First-principles data

[PBEsol] La1 Se4 Y1 (space group C2/m): mean distance from La to its 8 nearest neighbours = 3.161 Å, mean distance from Y to its 8 nearest neighbours = 3.094 Å